TaCrB4 in #191, (11-20) slab, 4.6 Å film | DFT (PBEsol) | net magnetization: 0.02 μ_B/atom
VRuCoGa in #216, (110) slab, 4.1 Å film | DFT-LDA (remark: doubtful: it includes the strain energy of another functional's geometry) | surface formation energy: 2.29 J m-2
SnGe7SeTe7 in #1, neutral Te-site vacancy (site 2 of 7), 32-atom cell | HSE06 hybrid DFT (remark: doubtful: a label or description may not fit the structure that was computed) | calculated HOMO-LUMO energy gap ΔE_HL: 0.000 eV
hexagonal InGaO3 in #194, Hg atom occupying an In lattice site, 1 in 8 | HSE06 hybrid DFT | calculated width of the largest electronic gap close to E_F: 1.743 eV | calculated HOMO-LUMO energy gap ΔE_HL: 0.000 eV | total spin magnetic moment of the cell: 1 μB | maximum spin magnetic moment on a single atom: 0.151 μB; vs expt.: undoped InGaO3 (β-Ga2O3 type, C2/m): band gap = 3.3 eV (approximate)
ScRhPtIn, thin (100)-oriented layer, about 11 Å thick | BEEF-vdW | density of electronic states g(E) within roughly 0.2 eV on either side of the Fermi level: 0.431 states/eV per atom
Sn3Si4Ge7 in #44 | r2SCAN meta-GGA | a-axis length: 4.084 Å | unit-cell edge length b: 4.084 Å | cell length c: 40.75 Å
Mo2PtAl9 in #146, neutral Mo-site vacancy (next to 12 Al), 48-atom cell, from the pure elements | r2SCAN meta-GGA | E_f: 3.52 eV
Co2Ag2Cu in C2/m | HSE12s | calculated band gap: 0.00 eV
BaSrSn2Se4 in #10, Ag atom occupying a Sn lattice site (site 1 of 2), 1 in 8 | HSE06 hybrid DFT (remark: doubtful) | total spin magnetic moment of the cell: 0.000 μB | maximum spin magnetic moment on a single atom: 0.000 μB
FePd5, thin (010)-oriented layer, about 11 Å thick | r2SCAN meta-GGA | workfunction: 4.86 eV
Pt2Cu5Ge in #55, (100) slab, 7.9 Å film | HSE06 hybrid DFT | density of electronic states g(E) within roughly 0.2 eV on either side of the Fermi level: 0.202 states/eV per atom
Pd5Sn in C2/m, In substituting for Pd (site 3 of 3), 1 in 30 | SOGGA | density of electronic states g(E) within roughly 0.4 eV on either side of the Fermi level: 0.660 states/eV per atom
TaMo3S7Te in P3m1, neutral Ta-on-Mo antisite (site 3 of 3), 36-atom cell, from the pure elements | HSE06 hybrid DFT (remark: doubtful: it includes the strain energy of another functional's geometry) | E_f: -0.79 eV
Ba3Rh in Cmcm | r2SCAN meta-GGA | calculated band gap: 0.00 eV
Hf3Cu4Si4 in #12, Ga atom occupying a Si lattice site (3-fold site), 1 in 12 | SG4 | density of electronic states g(E) within roughly 0.4 eV on either side of the Fermi level: 0.381 states/eV per atom
Mo2O3 in #167, (11-20) slab, 9.3 Å film | r2SCAN meta-GGA | workfunction: 4.03 eV
La2Pd6B in R-3m, (0001) surface, 10.3 Å film | r2SCAN+SOC (remark: doubtful) | workfunction: 3.82 eV
Pt7Ni in #225 | LDA+U (remark: doubtful: the cells may be in different spin or electronic states, so their differences needn't come from the stated change) | density of electronic states g(E) within roughly 0.4 eV on either side of the Fermi level: 1.287 states/eV per atom | spin polarization near E_F: -24.55 % | maximum spin magnetic moment on a single atom: 1.077 μB
chalcopyrite CdSnP2 in #122, Au atom occupying a Sn lattice site, 1 in 8 | HSE06 hybrid DFT | calculated width of the largest electronic gap close to E_F: 0.707 eV | calculated HOMO-LUMO energy gap ΔE_HL: 0.000 eV; vs expt.: undoped CdSnP2 (chalcopyrite, I-42d): band gap = 1.17 eV (direct, lowest interband transition A)
KLaGeSe4 in #4, neutral Ge on the Se site (site 1 of 4), 28-atom cell | r2SCAN meta-GGA | total spin magnetic moment of the cell: 2 μB | maximum spin magnetic moment on a single atom: 0.564 μB
In2HfO5 in #63, (001) slab, 5.4 Å film | DFT (PBEsol) | E_vac − E_CBM: 4.14 eV
La2Au2Ga in #127 | PET-MAD-S 1.6 (machine-learned potential) | elastic constant C44: 28.00 GPa | ν_VRH: 0.388 | polycrystalline longitudinal sound velocity: 3.062 km/s | polycrystalline transverse sound velocity: 1.310 km/s | θ_D from elastic constants: 149.2 K
CmPd3 in #221, (111) slab, 4.7 Å film | r2SCAN meta-GGA (remark: not the ground state) | density of electronic states g(E) within roughly 0.2 eV on either side of the Fermi level: 0.405 states/eV per atom | spin polarization near E_F: 30.59 % | maximum spin magnetic moment on a single atom: 6.572 μB
HfWSi in #62, As atom occupying a Si lattice site, 1 in 8 | PET-OMat-S (machine-learned potential) | substitution energy E_sub: 0.39 eV